{"formula": "Pb₇MnSn₈Te₁₆", "sg": "No. 8", "xc": "r2SCAN", "mass density [g/cm^3]": 7.00, "energy relative to competing phases [meV/atom]": 17, "atomisation energy per atom [eV atom⁻¹]": 3.04}